Simulation summary

When CaLaPt2 [Amm2] is calculated with r2SCAN, the magnetic moment is 0.00 μB/atom.